Relaxed structures from a DFT study of interstitial Au in Al7BN8 (Cm)

They can include metastable forms and reference structures, such as a clean host or a free molecule. Learned potentials proposed many of the starting structures, and made any amorphous part.

A periodic cell (Al105AuB15N120, charge -3), relaxed in r2SCAN with forces of up to 0.13 eV/Å left:
241
Lattice="9.7746 -9.1373 5.2844 -9.7746 -9.1373 -5.2844 4.8652 -9.1373 -10.5552" pbc="T T T"
Al 0.039 -16.773 -13.156
Al -4.844 -16.71 -13.166
N -1.868 -16.764 -13.085
N -1.966 -19.38 -12.94
N 0.852 -21.33 -12.33
N 0.613 -18.314 -12.334
B -2.469 -18.177 -12.255
N -4.242 -15.204 -12.304
Al -2.397 -15.163 -12.269
N 0.827 -15.228 -12.326
N -1.905 -12.15 -10.939
N 2.976 -21.328 -10.707
N 2.983 -15.228 -10.701
N 3.109 -24.371 -10.596
Al 0.121 -21.33 -10.61
Al -0.039 -18.279 -10.616
N 3.113 -18.282 -10.591
N -1.934 -18.202 -10.621
Al -4.854 -15.212 -10.571
Al 0.133 -15.236 -10.571
Al -0.038 -12.167 -10.554
N 3.136 -12.185 -10.556
N -1.731 -15.183 -10.545
N 5.482 -25.906 -9.66
Al 2.47 -22.882 -9.705
N 5.481 -22.828 -9.684
N 0.592 -19.779 -9.685
Al 2.471 -19.773 -9.704
N 5.479 -19.829 -9.683
N 0.613 -16.789 -9.682
Al 2.483 -16.794 -9.691
N 5.473 -16.744 -9.654
N -4.129 -13.735 -9.708
N 0.609 -13.698 -9.671
Al 2.486 -13.673 -9.658
N 5.52 -13.72 -9.667
Al -2.214 -13.565 -9.7
N 0.629 -10.668 -9.666
Al 2.496 -10.693 -9.662
N 5.533 -10.64 -9.651
N -4.287 -16.712 -9.636
Al -2.386 -16.666 -9.626
N 3.024 -22.974 -7.867
Al 4.942 -22.853 -7.905
N 7.918 -22.716 -7.884
N 7.912 -19.928 -7.892
Al 0.063 -19.819 -7.912
Al 4.935 -19.806 -7.903
N 3.019 -19.673 -7.861
Al 4.918 -16.809 -7.869
Al 0.086 -16.743 -7.901
Al 9.802 -16.746 -7.859
Al -3.96 -13.847 -7.866
Al 5.007 -13.725 -7.872
Al -0.059 -13.647 -7.912
Al -4.785 -10.683 -7.85
Al 0.003 -10.694 -7.905
Al 5.009 -10.652 -7.866
N 3.012 -7.491 -7.868
N 3.003 -16.893 -7.837
N 7.895 -16.756 -7.78
N -1.815 -16.724 -7.793
N 3.066 -13.587 -7.831
N 3.07 -10.79 -7.83
N -1.998 -14.093 -7.699
N 7.794 -14.138 -7.675
Au -6.435 -13.488 -7.75
N -1.89 -10.305 -7.715
Al 7.461 -12.197 -7.158
Al 2.501 -21.319 -7.063
N 5.679 -21.327 -7.082
B 7.354 -21.312 -7.108
N 0.816 -18.285 -7.056
N 0.629 -15.196 -7.055
N 10.378 -15.2 -7.052
Al -2.273 -12.085 -7.141
N 0.657 -21.331 -7.039
N 10.43 -21.324 -7.007
Al 7.364 -18.362 -6.967
B 2.441 -18.273 -7.046
N 5.519 -18.321 -7.011
N 10.574 -18.281 -7.023
N -4.02 -15.437 -6.951
N 5.624 -15.315 -7.011
B 7.3 -15.338 -6.972
Al 2.479 -15.213 -7.027
N -4.204 -12.217 -6.994
N 0.859 -12.187 -7.036
B 2.474 -12.193 -7.036
N 5.582 -12.19 -7.044
B -7.548 -11.691 -6.967
N 0.658 -9.155 -7.041
Al 2.499 -9.157 -7.028
N -4.097 -9.103 -7.022
B -2.425 -9.065 -6.989
N 5.637 -9.063 -7.008
B -2.374 -15.431 -6.925
N -6.884 -12.138 -5.787
N 2.979 -18.285 -5.451
N 3.002 -6.155 -5.529
N 12.761 -18.284 -5.425
N -1.858 -15.32 -5.369
N 3.009 -12.195 -5.432
N -1.884 -9.083 -5.384
N 3.148 -21.332 -5.329
Al 5.062 -21.343 -5.285
Al 0.111 -18.272 -5.31
Al 4.89 -18.317 -5.285
Al 9.864 -18.287 -5.271
Al 4.989 -15.264 -5.272
N 7.83 -15.313 -5.347
Al 0.018 -15.24 -5.314
N 3.109 -15.244 -5.289
Al 9.726 -15.239 -5.333
N -1.715 -12.186 -5.343
Al 0.146 -12.187 -5.3
Al 4.914 -12.194 -5.338
N 8.02 -12.195 -5.339
N -6.645 -9.155 -5.252
Al -9.749 -9.149 -5.292
Al -4.761 -9.128 -5.271
Al 0.001 -9.141 -5.321
N 3.127 -9.149 -5.289
Al 5.006 -9.121 -5.269
Al 0.092 -6.115 -5.31
N 7.991 -18.349 -5.232
Al -4.995 -12.182 -5.179
Al 2.455 -4.626 -4.641
N 0.596 -19.823 -4.416
Al 2.477 -19.825 -4.45
N 5.496 -19.807 -4.353
Al -2.408 -16.825 -4.366
N 5.468 -16.809 -4.362
N 0.621 -16.748 -4.387
Al 2.496 -16.736 -4.399
N 10.369 -16.731 -4.399
Al 12.244 -16.728 -4.424
N -4.213 -13.749 -4.437
Al -2.376 -13.69 -4.449
N 0.629 -13.737 -4.393
Al 2.504 -13.741 -4.407
N 5.493 -13.698 -4.4
Al 7.381 -13.693 -4.438
N 10.365 -13.742 -4.401
Al -2.376 -10.691 -4.434
N 5.5 -10.692 -4.399
Al 7.387 -10.694 -4.439
N -4.207 -10.637 -4.425
N 0.63 -10.637 -4.393
Al 2.505 -10.649 -4.411
Al 2.497 -7.662 -4.411
Al -7.27 -7.648 -4.361
N -4.285 -7.567 -4.38
Al -2.41 -7.572 -4.38
N 0.621 -7.632 -4.389
N 0.605 -4.556 -4.427
Al 7.436 -19.911 -4.295
Al 7.361 -16.845 -4.346
Al -7.185 -10.691 -4.243
N -6.169 -12.189 -3.543
Al -4.955 -10.744 -2.685
N 2.981 -19.798 -2.605
Al 9.829 -16.78 -2.618
Al 0.056 -16.744 -2.611
Al 4.948 -16.737 -2.589
N 3.044 -13.837 -2.563
Al 0.066 -13.696 -2.624
Al 4.958 -13.726 -2.625
Al 9.837 -13.706 -2.629
N -1.828 -13.586 -2.585
N 7.92 -13.57 -2.561
N -1.825 -10.795 -2.577
N 7.922 -10.829 -2.563
Al 0.067 -10.687 -2.623
Al 4.958 -10.69 -2.625
N 3.041 -10.58 -2.563
N 3.031 -7.87 -2.554
Al 4.943 -7.691 -2.59
Al 0.043 -7.622 -2.62
N -1.809 -4.683 -2.554
Al -4.809 -4.556 -2.607
Al 0.111 -4.57 -2.624
N -1.857 -16.886 -2.539
N 7.919 -16.818 -2.52
N 3.033 -16.595 -2.549
N -1.854 -7.489 -2.544
B 12.227 -15.283 -1.796
Al -2.429 -15.203 -1.767
N 0.823 -15.223 -1.775
B 2.456 -15.227 -1.758
N 10.582 -15.242 -1.775
B -2.447 -12.191 -1.776
N 0.665 -12.192 -1.754
N 5.708 -12.206 -1.774
B 7.345 -12.201 -1.779
Al -2.421 -9.174 -1.764
N 0.816 -9.154 -1.777
B 2.453 -9.196 -1.765
N 0.732 -2.928 -1.816
N 0.651 -18.249 -1.744
Al 2.494 -18.187 -1.692
N 5.538 -15.218 -1.739
Al 7.378 -15.201 -1.733
Al 2.499 -12.207 -1.747
N 5.542 -9.203 -1.739
Al 7.384 -9.204 -1.732
B -2.419 -6.1 -1.743
N 0.647 -6.11 -1.741
Al -2.374 -3.045 -1.722
Al 2.453 -6.366 -1.635
N 2.979 -15.237 -0.166
N 2.972 -9.15 -0.164
N 7.864 -12.192 -0.15
Al 0.121 -15.235 -0.023
Al 4.877 -15.226 -0.023
N 8.006 -15.218 0.003
Al -0.005 -12.192 -0.041
N 3.136 -12.197 -0.027
Al 5.011 -12.199 -0.016
Al 9.751 -12.183 -0.047
Al 4.872 -9.166 -0.024
N 8.011 -9.169 0.001
Al 0.122 -9.146 -0.021
Al 0.015 -6.08 0
Al 5.009 -6.136 0.03
Al 0.151 -3.035 0.016
N 3.126 -6.102 0.052
Al 2.494 -13.691 0.861
N 5.506 -13.731 0.896
Al 7.382 -13.733 0.896
Al 2.493 -10.699 0.857
N 5.49 -10.661 0.891
Al 7.358 -10.649 0.88
N 5.485 -7.695 0.921
Al 2.494 -7.607 0.957
Al 2.568 -4.51 1.001
Al 9.77 -10.566 2.626
Al 4.807 -4.501 2.591
Al 4.961 -10.681 2.677
N 7.894 -10.524 2.72
B 7.331 -9.132 3.545

A periodic cell (Al42AuB6N48, charge -5), relaxed in r2SCAN with forces of up to 0.13 eV/Å left:
97
Lattice="9.7657 0 0.0055 4.8829 -9.1373 0.0027 -0.0177 0 -10.5579" pbc="T T T"
N 12.793 -6.111 -10.525
N 8.015 -3.025 -10.515
Al 9.871 -3.03 -10.542
N 3.138 -0.041 -10.547
Al 5.018 -0.036 -10.536
Al 9.82 -6.114 -10.441
Al 4.86 -6.036 -10.416
Al 7.259 -4.581 -9.773
Al 12.278 -7.646 -9.667
Al 2.506 -4.57 -9.667
N 10.439 -4.527 -9.662
Al 7.402 -7.704 -9.56
N 10.448 -7.686 -9.638
N 5.51 -7.611 -9.645
N 5.507 -1.56 -9.612
Al 7.388 -1.564 -9.609
Al 2.496 -1.527 -9.641
N 10.39 -1.483 -9.633
N 8.236 -6.106 -9.481
N 5.355 -4.485 -9.535
Al 9.781 -7.642 -7.9
N 12.837 -7.515 -7.864
Al 9.724 -4.574 -7.948
Al 9.817 -1.552 -7.857
Al 4.98 -7.619 -7.844
N 3.034 -4.703 -7.847
Al 4.95 -4.562 -7.773
N 7.915 -1.584 -7.786
N 3.037 -1.501 -7.829
Al 4.949 -1.508 -7.833
N 7.881 -7.963 -7.739
N 7.846 -4.262 -7.747
Al 7.455 -6.088 -7.18
N 10.561 -6.093 -7.118
B 12.255 -6.081 -7.113
N 10.422 -9.126 -6.966
N 5.592 -6.105 -6.992
Al 2.489 -3.116 -6.97
N 10.413 -3.076 -7.016
N 5.68 -3.004 -6.973
B 7.36 -3.009 -6.981
B 2.485 -0.104 -7.017
N 0.796 -0.05 -7.028
Al 12.268 -9.088 -6.943
N 12.791 -6.089 -5.681
N 2.976 -0.154 -5.544
N 8.078 -6.133 -5.351
N 7.882 -2.977 -5.444
Al 9.978 -6.098 -5.328
Al 9.782 -3.083 -5.279
Al 0.161 -0.035 -5.261
Al 9.758 -9.101 -5.197
N 12.954 -9.099 -5.221
Al 4.879 -6.099 -5.224
N 3.154 -3.115 -5.236
Al 5.023 -3.023 -5.238
Al 7.474 -7.73 -4.538
N 10.598 -7.587 -4.464
Al 7.436 -4.57 -4.473
N 5.602 -7.638 -4.373
N 5.554 -4.564 -4.369
N 10.482 -4.577 -4.423
Al 12.452 -7.464 -4.333
Al 2.599 -4.726 -4.334
Al 2.518 -1.61 -4.342
N 10.393 -1.582 -4.348
N 5.524 -1.487 -4.34
Al 7.412 -1.463 -4.321
N 8.514 -8.517 -3.176
N 8.153 -4.246 -2.846
Al 10.183 -7.749 -2.674
Al 4.871 -7.56 -2.625
Al 4.766 -4.487 -2.65
Al 9.947 -4.538 -2.632
Al 4.886 -1.464 -2.587
Al 9.827 -1.517 -2.567
N 2.987 -1.77 -2.476
N 7.938 -1.4 -2.47
N 12.752 -7.926 -2.402
N 2.913 -4.297 -2.431
Au 7.844 -6.777 -2.031
N 5.564 -9.097 -1.757
Al 12.359 -6.096 -1.828
Al 2.547 -0.078 -1.783
N 10.44 -6.116 -1.711
N 5.274 -5.958 -1.659
Al 7.36 -3.088 -1.703
B 2.435 -3.02 -1.714
N 5.493 -3.013 -1.745
N 10.583 -3.005 -1.702
N 5.805 -0.094 -1.662
B 7.402 -0.101 -1.67
B 6.638 -5.501 -1.196
N 2.999 -3.025 -0.094
N 7.946 -0.056 -0.068
Al 4.935 -9.123 -0.019
Al 4.872 -3.033 -0.005

A periodic cell (Al105AuB15N120, charge -5), relaxed in r2SCAN with forces of up to 0.16 eV/Å left:
241
Lattice="9.7746 -9.1373 5.2844 -9.7746 -9.1373 -5.2844 4.8652 -9.1373 -10.5552" pbc="T T T"
Al 0.041 -22.838 -13.1
Al 0.063 -19.774 -13.136
N -1.859 -19.69 -13.127
N -1.847 -16.856 -13.134
Al 0.07 -16.766 -13.133
Al -4.832 -16.736 -13.143
Al 0.072 -13.712 -13.13
N 0.789 -21.304 -12.278
B -2.434 -18.322 -12.325
N 0.651 -18.274 -12.256
Al -2.389 -15.241 -12.271
N 0.859 -15.239 -12.316
N -4.235 -15.237 -12.247
N -1.917 -18.321 -10.88
N -1.924 -12.181 -10.85
N 2.969 -21.316 -10.665
N 3.087 -15.232 -10.735
N 3.105 -24.38 -10.579
N -1.69 -15.254 -10.558
Al 0.199 -15.241 -10.554
Al 0.113 -21.313 -10.531
Al -0.034 -18.255 -10.505
N 3.157 -18.313 -10.535
Al -4.944 -15.229 -10.484
Al -0.044 -12.242 -10.498
N 3.139 -12.166 -10.519
Al 2.477 -22.879 -9.684
Al -2.338 -16.841 -9.744
N 0.788 -16.763 -9.729
Al 2.622 -16.764 -9.694
Al -2.345 -13.689 -9.711
N 0.767 -13.728 -9.702
Al 2.598 -13.71 -9.67
N 5.483 -25.904 -9.648
N 5.488 -22.843 -9.649
N 5.497 -19.856 -9.635
N 0.61 -19.786 -9.631
Al 2.482 -19.773 -9.625
N -4.225 -16.757 -9.643
N 5.484 -16.758 -9.636
N -4.229 -13.71 -9.619
N 5.48 -13.715 -9.629
N 0.577 -10.713 -9.61
Al 2.453 -10.715 -9.604
N 5.477 -10.614 -9.623
N -1.302 -17.824 -8.429
N -1.424 -12.906 -8.345
Al 0.319 -16.906 -7.957
N 3.031 -22.965 -7.877
Al 4.946 -22.878 -7.861
Al -0.008 -19.771 -7.87
Al 4.966 -19.808 -7.86
Al 4.96 -16.765 -7.858
Al -5.02 -13.583 -7.903
Al 0.192 -13.631 -7.936
Al 4.947 -10.668 -7.851
Al -4.827 -10.602 -7.87
N 3.028 -7.526 -7.874
N 7.93 -22.756 -7.842
N 7.924 -19.926 -7.835
Al 9.839 -19.842 -7.849
N 3.064 -19.705 -7.775
N 3.075 -16.829 -7.834
Al 9.823 -16.77 -7.839
N 7.914 -16.643 -7.788
N 7.901 -13.841 -7.773
Al 4.965 -13.702 -7.849
N 3.082 -13.62 -7.815
N 3.05 -10.778 -7.77
N -6.747 -10.671 -7.821
Al -0.052 -10.735 -7.834
N -1.928 -10.4 -7.72
Au -1.99 -15.903 -7.449
Al 2.495 -21.373 -6.968
N 0.651 -21.321 -7.017
N 5.693 -21.336 -7.04
B 7.346 -21.309 -7.021
N 10.426 -21.341 -6.967
N 0.952 -18.36 -6.962
N 5.553 -18.286 -7.005
Al 7.392 -18.304 -6.974
N 10.561 -18.307 -6.995
N 0.644 -15.245 -7.015
Al 2.513 -15.226 -7.004
N 5.721 -15.237 -7.012
B 7.334 -15.233 -6.99
N 10.415 -15.241 -7.003
Al -2.472 -12.334 -6.955
N 0.923 -12.159 -6.972
N 5.552 -12.18 -6.991
Al 7.389 -12.173 -6.976
B -7.37 -12.121 -6.976
N -4.331 -12.095 -7.005
N 0.642 -9.177 -7.009
N -4.088 -9.083 -7.008
B -2.437 -9.133 -7.027
Al 2.484 -9.119 -6.961
N 5.689 -9.142 -7.039
B 2.487 -18.429 -6.92
N -4.518 -15.108 -6.919
B 2.471 -12.09 -6.934
B -3.151 -14.508 -6.715
N 2.96 -6.106 -5.635
N 3.042 -18.33 -5.394
N 12.726 -18.315 -5.369
N 7.86 -15.243 -5.393
N 3.041 -12.151 -5.383
N -6.831 -12.139 -5.358
N -1.885 -9.115 -5.357
Al 5.024 -21.338 -5.263
Al 0.154 -18.302 -5.255
Al 4.928 -18.306 -5.276
Al 14.623 -18.271 -5.266
N 3.15 -15.236 -5.267
Al 5.023 -15.234 -5.264
Al 9.76 -15.248 -5.281
Al -4.935 -12.153 -5.285
Al 0.146 -12.181 -5.254
Al 4.925 -12.162 -5.262
N -6.638 -9.118 -5.268
Al -4.753 -9.126 -5.259
Al 0.02 -9.134 -5.273
Al 5.016 -9.132 -5.26
N -1.732 -6.111 -5.252
Al 0.165 -6.113 -5.274
N 3.142 -21.393 -5.238
N 7.999 -18.32 -5.237
Al 9.87 -18.319 -5.239
Al 0.041 -15.245 -5.217
N -1.713 -12.154 -5.243
N 8.013 -12.174 -5.242
N 3.145 -9.089 -5.235
N -1.7 -15.274 -4.722
N 0.621 -19.851 -4.354
Al 2.51 -19.887 -4.35
N 5.521 -19.794 -4.358
N 0.691 -16.785 -4.36
Al 2.541 -16.753 -4.384
N 5.496 -16.782 -4.359
Al 7.384 -16.812 -4.356
N 10.363 -16.752 -4.374
Al 12.245 -16.742 -4.397
Al -2.452 -13.66 -4.426
N 0.689 -13.707 -4.365
Al 2.535 -13.722 -4.379
N 5.504 -13.687 -4.356
Al 7.389 -13.68 -4.358
N 10.366 -13.742 -4.375
N -4.265 -10.669 -4.358
Al -2.376 -10.679 -4.38
Al -7.287 -10.604 -4.376
Al -7.276 -7.629 -4.387
N -4.253 -7.587 -4.355
N 0.657 -7.643 -4.362
N 0.635 -4.569 -4.374
Al 7.417 -19.867 -4.291
Al -2.398 -16.858 -4.292
N -4.362 -13.644 -4.312
N 5.543 -10.668 -4.348
N 0.643 -10.634 -4.348
Al 2.52 -10.589 -4.345
Al 7.44 -10.631 -4.328
Al -2.363 -7.592 -4.348
Al 2.579 -7.495 -4.278
Al 2.547 -4.71 -4.296
Al 0.047 -16.769 -2.611
Al 9.831 -16.796 -2.585
Al 4.957 -16.724 -2.575
Al 0.029 -13.695 -2.626
Al 4.958 -13.732 -2.575
Al 9.837 -13.707 -2.585
Al 0.072 -10.687 -2.582
Al 4.974 -10.666 -2.576
Al 0.137 -7.617 -2.584
Al 4.895 -7.599 -2.593
Al 0.14 -4.58 -2.586
N -1.873 -16.987 -2.452
N 7.923 -16.854 -2.529
N 3.046 -16.598 -2.531
N 3.051 -13.859 -2.53
N 7.92 -13.657 -2.521
N -1.886 -13.502 -2.493
N 7.878 -11.042 -2.454
N -1.843 -10.778 -2.523
N 3.07 -10.626 -2.519
N -1.801 -7.501 -2.516
N -1.801 -4.703 -2.515
N 3.021 -7.961 -2.414
N 2.912 -4.195 -2.433
Al 2.627 -6.084 -1.879
Al -2.376 -15.228 -1.775
N 0.803 -15.23 -1.769
B 2.465 -15.227 -1.756
N 10.568 -15.25 -1.783
B 12.232 -15.25 -1.791
N 0.646 -18.257 -1.71
Al 2.49 -18.228 -1.711
Al 7.397 -15.259 -1.687
N 5.553 -15.228 -1.706
B 7.341 -12.279 -1.739
B -2.418 -12.188 -1.73
N 0.659 -12.21 -1.722
Al 2.503 -12.225 -1.712
N 5.692 -12.228 -1.723
Al 7.422 -9.346 -1.745
N 0.822 -9.185 -1.722
B 2.474 -9.185 -1.693
Al -2.37 -9.141 -1.699
N 5.578 -9.139 -1.724
B -2.355 -6.099 -1.728
N 0.737 -6.099 -1.75
Al -2.37 -3.07 -1.687
N 0.774 -2.997 -1.71
N 2.991 -15.232 -0.151
N 7.886 -12.24 -0.077
N 2.995 -9.187 -0.073
Al 0.118 -15.235 -0.009
Al 4.896 -15.235 0.01
Al -0.002 -12.204 -0.005
N 3.145 -12.214 0.017
Al 5.025 -12.208 0.028
Al 9.791 -12.219 0.001
Al 0.152 -9.174 0.018
Al 4.892 -9.151 -0.009
N 8.042 -9.185 0.013
Al 0.11 -6.096 -0.037
N 3.02 -6.101 0.036
Al 0.133 -3.023 0.035
Al 4.857 -6.072 0.145
Al 7.417 -13.767 0.939
Al 2.502 -13.702 0.9
N 5.526 -13.746 0.931
Al 2.51 -10.724 0.91
N 5.52 -10.655 0.92
Al 7.403 -10.681 0.917
N 5.479 -7.651 0.931
Al 2.488 -7.615 0.91
Al 2.486 -4.584 0.915
Al 9.837 -10.638 2.705
N 7.924 -10.563 2.764
B 7.35 -9.163 3.588

A periodic cell (Al105AuB15N120, charge -5), relaxed in r2SCAN with forces of up to 0.13 eV/Å left:
241
Lattice="9.7746 -9.1373 5.2844 -9.7746 -9.1373 -5.2844 4.8652 -9.1373 -10.5552" pbc="T T T"
Al -4.848 -16.73 -13.163
Al 0.029 -22.817 -13.084
Al 0.047 -19.762 -13.143
N -1.879 -19.683 -13.14
N -1.863 -16.853 -13.148
Al 0.054 -16.76 -13.142
Al 0.057 -13.714 -13.145
N 0.761 -21.275 -12.267
B -2.447 -18.326 -12.345
N 0.633 -18.261 -12.258
N -4.251 -15.234 -12.259
Al -2.406 -15.242 -12.279
N 0.838 -15.232 -12.319
N -1.936 -18.327 -10.9
N -1.921 -12.174 -10.817
N 2.953 -21.293 -10.658
N 3.07 -15.225 -10.719
N 3.088 -24.37 -10.623
N -1.718 -15.26 -10.555
Al 0.176 -15.235 -10.556
Al 0.098 -21.296 -10.527
N 3.146 -18.3 -10.538
Al -0.054 -18.243 -10.505
Al -4.968 -15.23 -10.503
Al -0.03 -12.23 -10.543
N 3.119 -12.178 -10.526
Al -2.365 -16.855 -9.775
N 5.465 -25.897 -9.666
Al 2.468 -22.873 -9.712
N 5.473 -22.836 -9.66
N -4.242 -16.753 -9.652
N 0.771 -16.75 -9.723
Al 2.603 -16.764 -9.691
Al -2.383 -13.696 -9.724
N 0.717 -13.71 -9.691
Al 2.561 -13.707 -9.666
N 5.49 -19.85 -9.646
N 0.596 -19.768 -9.63
Al 2.472 -19.762 -9.627
N 5.465 -16.75 -9.637
N -4.262 -13.708 -9.645
N 5.472 -13.706 -9.631
N 0.561 -10.713 -9.621
Al 2.446 -10.717 -9.617
N 5.458 -10.608 -9.64
N -1.339 -17.797 -8.464
N -1.567 -13.144 -8.215
Al 0.281 -16.896 -7.954
N 3.017 -22.958 -7.895
Al 4.931 -22.874 -7.875
Al -0.01 -19.77 -7.868
Al 4.957 -19.805 -7.872
Al 9.829 -19.837 -7.865
Al 4.951 -16.766 -7.858
Al 9.822 -16.761 -7.852
Al 4.951 -13.695 -7.855
Al -5.04 -13.591 -7.931
Al 0.146 -13.649 -7.915
Al 4.929 -10.665 -7.866
Al -4.843 -10.618 -7.876
N 3.013 -7.515 -7.897
N 7.915 -22.746 -7.836
N 7.911 -19.933 -7.832
N 3.062 -19.696 -7.791
N 3.054 -16.865 -7.81
N 7.907 -16.637 -7.802
N 7.878 -13.839 -7.761
N 3.056 -13.607 -7.808
N 3.029 -10.78 -7.784
N -6.755 -10.673 -7.828
Al -0.001 -10.686 -7.836
N -1.906 -10.427 -7.752
Au -2.036 -15.936 -7.394
N 5.665 -9.138 -7.054
Al 2.487 -21.358 -6.987
N 0.643 -21.318 -7.025
N 5.688 -21.332 -7.043
B 7.34 -21.307 -7.021
N 10.419 -21.341 -6.992
N 0.937 -18.347 -6.979
N 5.55 -18.284 -7.011
Al 7.388 -18.293 -6.991
N 10.533 -18.313 -7
N 0.624 -15.248 -6.998
Al 2.489 -15.229 -6.989
N 5.7 -15.233 -7.017
B 7.326 -15.21 -6.996
N 10.411 -15.232 -7.021
Al -2.443 -12.178 -6.971
N 0.891 -12.157 -6.993
N 5.537 -12.173 -7
Al 7.374 -12.164 -6.976
B -7.385 -12.11 -6.99
N -4.308 -12.127 -7.016
B 2.462 -12.117 -6.963
N -4.088 -9.101 -7.021
B -2.428 -9.129 -7.024
N 0.643 -9.147 -7.012
Al 2.487 -9.106 -6.974
B 2.496 -18.36 -6.95
N -4.56 -15.104 -6.945
B -3.197 -14.597 -6.554
N 2.939 -6.101 -5.65
N 3.044 -18.316 -5.406
N 12.705 -18.324 -5.372
N 7.855 -15.233 -5.402
N -6.847 -12.127 -5.373
N 3.03 -12.147 -5.397
N -1.896 -9.116 -5.386
N 3.124 -21.382 -5.252
Al 4.998 -21.332 -5.278
Al 0.151 -18.297 -5.268
Al 4.92 -18.297 -5.284
Al 14.606 -18.263 -5.287
N 3.146 -15.231 -5.267
Al 5.015 -15.229 -5.267
Al 9.762 -15.236 -5.3
Al 0.133 -12.173 -5.262
Al 4.912 -12.159 -5.271
Al -4.954 -12.143 -5.291
N -1.73 -12.141 -5.254
N -6.652 -9.111 -5.283
Al -4.768 -9.121 -5.269
Al 0.012 -9.124 -5.277
Al 5.002 -9.133 -5.273
Al 0.153 -6.104 -5.284
N 7.987 -18.301 -5.249
Al 9.86 -18.309 -5.25
Al 0.038 -15.244 -5.174
N 7.996 -12.165 -5.242
N 3.131 -9.081 -5.243
Al -2.524 -13.705 -4.554
Al 2.499 -19.873 -4.368
N 0.614 -19.849 -4.367
N 5.509 -19.79 -4.365
N 0.707 -16.801 -4.369
Al 2.542 -16.752 -4.385
N 5.495 -16.777 -4.364
Al 7.379 -16.793 -4.367
N 10.352 -16.743 -4.388
Al 12.237 -16.727 -4.43
N -1.584 -15.257 -4.36
N 0.699 -13.681 -4.38
Al 2.532 -13.712 -4.383
N 5.496 -13.683 -4.362
Al 7.38 -13.673 -4.363
N 10.355 -13.731 -4.387
N -4.277 -10.66 -4.369
Al -2.388 -10.678 -4.367
N 5.526 -10.666 -4.354
Al -7.305 -10.595 -4.39
N 0.63 -10.621 -4.362
Al 2.507 -10.588 -4.358
Al -7.294 -7.621 -4.404
N -4.262 -7.583 -4.365
Al -2.374 -7.588 -4.36
N 0.637 -7.633 -4.366
N 0.618 -4.564 -4.38
Al 7.394 -19.827 -4.333
Al -2.399 -16.855 -4.275
N -4.44 -13.613 -4.293
Al 7.425 -10.624 -4.327
Al 2.561 -7.485 -4.286
Al 2.53 -4.704 -4.31
Al -0.039 -13.694 -2.666
Al 9.831 -16.776 -2.6
Al 0.002 -16.748 -2.642
Al 4.952 -16.729 -2.58
Al 4.95 -13.732 -2.58
Al 9.83 -13.697 -2.601
Al 0.057 -10.683 -2.592
Al 4.956 -10.668 -2.582
Al 0.122 -7.611 -2.587
Al 4.873 -7.604 -2.605
Al 0.126 -4.576 -2.593
N 7.92 -16.864 -2.535
N 3.046 -16.593 -2.535
N 3.046 -13.857 -2.535
N 7.914 -13.65 -2.527
N -1.93 -13.428 -2.478
N 7.871 -11.027 -2.455
N -1.853 -10.732 -2.531
N 3.05 -10.621 -2.527
N -1.817 -7.484 -2.52
N -1.815 -4.714 -2.522
N 3.001 -7.953 -2.425
N 2.899 -4.186 -2.446
Al -2.367 -15.204 -1.868
Al 2.606 -6.076 -1.887
N 0.788 -15.219 -1.791
B 2.449 -15.218 -1.78
N 10.554 -15.237 -1.794
B 12.22 -15.239 -1.81
N 0.718 -6.093 -1.752
N 0.628 -18.246 -1.729
Al 2.469 -18.218 -1.725
Al 7.391 -15.257 -1.697
N 5.549 -15.232 -1.714
B 7.339 -12.272 -1.737
B -2.438 -12.178 -1.725
N 0.636 -12.211 -1.74
Al 2.477 -12.227 -1.723
N 5.681 -12.226 -1.732
Al 7.405 -9.323 -1.75
N 0.809 -9.179 -1.729
B 2.456 -9.184 -1.711
Al -2.388 -9.122 -1.699
N 5.554 -9.142 -1.735
B -2.368 -6.094 -1.745
Al -2.376 -3.078 -1.701
N 0.759 -2.99 -1.723
N 2.98 -15.225 -0.151
N 7.875 -12.238 -0.091
N 2.984 -9.178 -0.073
Al 0.1 -15.225 -0.036
Al 4.881 -15.232 0
N 8.034 -15.245 0.022
Al -0.019 -12.198 -0.023
N 3.13 -12.207 0.008
Al 5.01 -12.202 0.016
Al 9.783 -12.213 -0.008
Al 0.141 -9.169 0.012
N 8.035 -9.178 0.012
Al 4.881 -9.139 -0.018
Al 0.095 -6.085 -0.036
N 2.994 -6.093 0.024
Al 0.118 -3.021 0.024
Al 4.83 -6.045 0.142
Al 7.404 -13.764 0.927
Al 2.485 -13.694 0.893
N 5.513 -13.742 0.919
Al 2.5 -10.719 0.903
Al 7.394 -10.677 0.911
N 5.508 -10.647 0.906
Al 2.473 -7.607 0.903
N 5.476 -7.63 0.912
Al 2.484 -4.573 0.915
Al 9.822 -10.629 2.691
N 7.913 -10.589 2.755
N 7.867 -7.904 2.855
B 7.336 -9.167 3.595
